DFT results

[r²SCAN] quaternary Heusler VFeCoSi: cell volume per atom = 11.1 A^3/atom
[HSE] Ba₂SrMoO₆ in C2/m, monoclinic: calculated electronic band gap = 3.53 eV
[r²SCAN] RhPdCd₂H in P4/mmm, tetragonal: mass density = 10.28 g/cc, atomisation energy per atom = 3.02 eV per atom, total density of states (TDOS) at EF = 0.26 per eV per atom
[r²SCAN] GdTiNbN4 in Cmc21: mass density = 7.26 g/cc, energy above the convex hull of competing phases = -49 meV atom⁻¹, atomisation energy per atom = 6.42 eV per atom, total density of states (TDOS) at EF = 0.03 per eV per atom
[r²SCAN] LaIrC in P4₂/mmc, tetragonal: calculated electronic band gap = 0.00 eV
[r²SCAN+rVV10] LiMnF5 in Pmmn: heat of formation = -2.81 eV per atom
[r²SCAN+rVV10] MoNBr₂ in Ama2, orthorhombic (remark: the magnetic order is undecided): magnetic moment per atom = 0.25 μ_B/atom
[r²SCAN] Sr2Cu2SnSe4 in R-3m: cell volume per atom = 24.7 A^3/atom
[r²SCAN+rVV10] V(OH)2 in C2/m: mass density = 3.51 g/cc, energy above the convex hull of competing phases = 140 meV atom⁻¹, atomisation energy per atom = 4.61 eV per atom
[r²SCAN] SrSm₂BeO₅ in P222₁, orthorhombic: ε∞ (r2SCAN) = 4.20
[r²SCAN] Hf₃Nb₂Ga₃Si in P6₃/mcm, hexagonal: heat of formation = -0.58 eV per atom
[r²SCAN] PbSnS₂ in Pmc2₁, orthorhombic: heat of formation = -0.58 eV per atom